formula & space group & system & method & result & experimental value \\
\hline
tungsten silicide & - & (001) slab, thickness: approx. 8 Å & PBE & average DOS within approximately ±0.2 eV of the Fermi level 0.597 states/eV per atom & - \\
CoNiB & Fmmm & (110) surface, 3.6 Å film & PBEsol & surface energy σ 2.8 J/m^2 & - \\
cristobalite-like germanium(IV) selenide(110) slab & I$\bar{4}$2d, no. 122 & t$_{film}$ = 8.2 Å & HSE06@PBE & calculated bandgap energy 2.4 eV & bulk GeSe2 (amorphous): optical gap 2.1 eV (298 K) \\
vanadium(IV) oxide & - & (100) slab, thickness: approx. 11 Å & PBE & magnetic moment per atom 0.3 μ_B/atom & - \\